* the gas-phase dissociation MoCl3(NH2)⁻ → MoCl3⁻ + NH2: ωB97M-V//ωB97X-D3(BJ) (remark: not checked against measurements) dissociation energy at 0 K 3.00 eV
* gas-phase OH elimination from GaCl(OH)₂⁻ yielding GaCl(OH)⁻: ωB97M-V//ωB97X-D3(BJ) (remark: not checked against measurements) dissociation energy at 0 K 2.58 eV
* gas-phase dissociation Al(CH2Ph)Cl2⁻ → Al(CH2Ph)Cl⁻ + Cl: ωB97M-V//ωB97X-D3(BJ) (remark: not checked against measurements) dissociation energy at 0 K 4.18 eV
* the gas-phase dissociation CH3CO⁻ → CH2=C=O + H⁻, parent molecule: acetyl radical: ωB97M-V//ωB97X-D3(BJ) (remark: not checked against measurements) dissociation energy at 0 K 1.39 eV
* gas-phase dissociation TeMe(vinyl)⁻ (in loosely held pieces) → Te(vinyl) + CH3⁻: ωB97M-V//ωB97X-D3(BJ) (remark: not checked against measurements; the ion is at best metastable) dissociation energy at 0 K 1.94 eV
* gas-phase dissociation Zn(SiMe3)2⁻ → Zn(SiMe3)⁻ + SiMe3: ωB97M-V//ωB97X-D3(BJ) (remark: not checked against measurements) dissociation energy at 0 K 2.01 eV
* the gas-phase dissociation GeCl2(OH2)⁺ → GeCl(OH2) + Cl⁺: ωB97M-V//ωB97X-D3(BJ) (remark: not checked against measurements) dissociation energy at 0 K 8.06 eV
* gas-phase dissociation n-C3F7OCH3⁻ (in loosely held pieces) → CH3OCFCF2CF3 + F⁻, parent molecule: heptafluoropropyl methyl ether: ωB97M-V//ωB97X-D3(BJ) (remark: not checked against measurements) dissociation energy at 0 K 2.57 eV
* cleavage of free C₂F₃I⁺ into CF₂CI and F with the charge retained on the F fragment, parent molecule: trifluoroiodoethylene: ωB97M-V//ωB97X-D3(BJ) (remark: not checked against measurements) dissociation energy at 0 K 13.20 eV
* anion dissociation (GeHFCl⁻ → GeHCl + F⁻, gas phase): ωB97M-V//ωB97X-D3(BJ) (remark: not checked against measurements) dissociation energy at 0 K 3.30 eV
* dissociation of rearranged FeOBr₂⁺ into FeOBr and Br⁺ in the gas phase: ωB97M-V//ωB97X-D3(BJ) (remark: not checked against measurements; the double hybrid and the other functionals disagree) dissociation energy at 0 K 3.86 eV
* the gas-phase dissociation LaMe2(OH)⁻ → LaMe(OH) + CH3⁻: ωB97M-V//ωB97X-D3(BJ) (remark: not checked against measurements) dissociation energy at 0 K 3.14 eV
* ScCl₃(C₂H₄)⁻(g) → ScCl₂(C₂H₄)⁻(g) + Cl(g): ωB97M-V//ωB97X-D3(BJ) (remark: not checked against measurements) dissociation energy at 0 K 4.47 eV
* cleavage of free GaHI⁺ into GaH and I with the charge retained on the I fragment: ωB97M-V//ωB97X-D3(BJ) (remark: not checked against measurements) dissociation energy at 0 K 4.72 eV
* gas-phase dissociation guan⁻ → (CH3)2NC(N)NCH(CH3)2 + iPr⁻, parent molecule: the neutral radical of the N,N'-diisopropyl-2-dimethylamidoguanidinato ligand: ωB97M-V//ωB97X-D3(BJ) (remark: not checked against measurements) dissociation energy at 0 K 5.40 eV
* gas-phase dissociation HfCp(NMe2)⁻ → Hf(NMe2) + Cp⁻: ωB97M-V//ωB97X-D3(BJ) (remark: not checked against measurements) dissociation energy at 0 K 2.67 eV
* the gas-phase dissociation Ir(allyl)⁻ → Ir⁻ + allyl: ωB97M-V//ωB97X-D3(BJ) (remark: not checked against measurements; includes a large, rough spin-orbit shift) dissociation energy at 0 K 2.17 eV
* the gas-phase dissociation InF3(PMe3)⁻ → InF3⁻ + PMe3: ωB97M-V//ωB97X-D3(BJ) (remark: not checked against measurements) dissociation energy at 0 K 0.19 eV
* gas-phase dissociation ZrMeCl⁻ → ZrCl⁻ + CH3: ωB97M-V//ωB97X-D3(BJ) (remark: not checked against measurements) dissociation energy at 0 K 3.10 eV
* IrO(OH)₂⁻(g) → Ir(OH)₂⁻(g) + O(g): ωB97M-V//ωB97X-D3(BJ) (remark: not checked against measurements; a ground state's spin is unsure) dissociation energy at 0 K 4.57 eV
* the gas-phase dissociation MoO(Me-amd)2⁻ → Mo(Me-amd)2⁻ (rearranged) + O, Me-amd: N,N'-dimethylacetamidinato: ωB97M-V//ωB97X-D3(BJ) (remark: not checked against measurements; the ion is at best metastable; a dipole-bound anion wouldn't show in this basis) dissociation energy at 0 K 7.10 eV
* gas-phase dissociation BMe(OiPr)⁻ → B(OiPr) + CH3⁻: ωB97M-V//ωB97X-D3(BJ) (remark: not checked against measurements) dissociation energy at 0 K 2.43 eV
* gas-phase dissociation SnMeF3⁻ → SnMeF2⁻ + F: ωB97M-V//ωB97X-D3(BJ) (remark: not checked against measurements) dissociation energy at 0 K 3.34 eV
* gas-phase dissociation GeMe3F⁺ → GeMe2F + CH3⁺: ωB97M-V//ωB97X-D3(BJ) (remark: not checked against measurements) dissociation energy at 0 K 3.58 eV